DFT results

* Ru$_2$Al$_3$ (I4/mmm, tetragonal), antisite disorder, long-range order parameter S = 0.90 (S = 1 fully ordered, S = 0 fully random), ferromagnetic starting moments: r²SCAN on PBEsol geometries (remark: some moments ended antiparallel, which may not be the lowest order; this functional tends to overestimate metals' moments; relaxed without spin) average magnitude of the atomic magnetic moments 0.02 Bohr magnetons, max. abs. site magnetic moment 1.58 Bohr magnetons
* titanium trialuminide (I4/mmm, tetragonal), antisite disorder, D0₂₂, long-range order parameter S = 0.89 (S = 1 fully ordered, S = 0 random), ferromagnetic starting moments: r²SCAN on PBEsol geometries (remark: this functional tends to overestimate metals' moments; relaxed without spin) average magnitude of the atomic magnetic moments 0.01 Bohr magnetons, max. abs. site magnetic moment 0.58 Bohr magnetons